Computed values

compound; system; theory; remark; segregation energy from substitutional solution in bulk copper (negative when the solute is bound) [eV]
grain-boundary F in fcc Cu, S11 (332)[1-10] symmetric tilt boundary; Cu substitutional site, 0.3 Å off the boundary plane, 1 solute/1.20 nm²; DFT-r2SCAN; this method missed its lab check; -0.84